formula  symmetry  functional  result
PdCu2AgCl8  P2/m  r2SCAN+rVV10  distance between the nearest copper and chlorine atoms 2.28 Å; distance between the nearest palladium and chlorine atoms 2.31 Å; distance between the nearest silver and chlorine atoms 2.44 Å
Cs3PaSe8  I-42m  r2SCAN+rVV10  Se–Se nearest-neighbor distance 2.37 Å; distance between the nearest protactinium and selenium atoms 2.82 Å; distance between the nearest cesium and selenium atoms 3.41 Å
NbRaFrS4  P2_1/m  r2SCAN+rVV10  distance between the nearest niobium and sulfur atoms 2.26 Å; distance between the nearest radium and sulfur atoms 3.26 Å; distance between the nearest francium and sulfur atoms 3.64 Å
CrFeTlS3  P2_1/m  r2SCAN  distance between the nearest iron and sulfur atoms 2.26 Å; distance between the nearest chromium and sulfur atoms 2.37 Å; distance between the nearest thallium and sulfur atoms 3.11 Å
monoclinic TbO2H  -  r2SCAN  distance between the nearest oxygen and hydrogen atoms 0.96 Å; distance between the nearest terbium and oxygen atoms 2.28 Å
Sr2PdZn4Ga3  P-4m2  r2SCAN  distance between the nearest palladium and zinc atoms 2.55 Å; distance between the nearest zinc and gallium atoms 2.55 Å; distance between the nearest strontium and gallium atoms 3.33 Å
YAgAu6  C2/m  r2SCAN  distance between the nearest silver and gold atoms 2.86 Å; Au–Au nearest-neighbor distance 2.91 Å; distance between the nearest yttrium and gold atoms 2.98 Å
Ir9FeHf2  P4/mmm  r2SCAN  distance between the nearest iron and iridium atoms 2.69 Å; Ir–Ir nearest-neighbor distance 2.69 Å; distance between the nearest hafnium and iridium atoms 2.76 Å
GaAgTl2F6  Fm-3m  r2SCAN  distance between the nearest gallium and fluorine atoms 1.90 Å; distance between the nearest silver and fluorine atoms 2.40 Å; distance between the nearest thallium and fluorine atoms 3.05 Å
Rb5H4Cl  Immm  r2SCAN+rVV10  distance between the nearest rubidium and hydrogen atoms 2.94 Å; distance between the nearest rubidium and chlorine atoms 3.10 Å
PtFr2Po2  Immm  r2SCAN+rVV10  distance between the nearest platinum and polonium atoms 2.75 Å; distance between the nearest francium and polonium atoms 3.89 Å
CsWCl6  C2/c  r2SCAN+U+rVV10  distance between the nearest tungsten and chlorine atoms 2.33 Å; distance between the nearest cesium and chlorine atoms 3.53 Å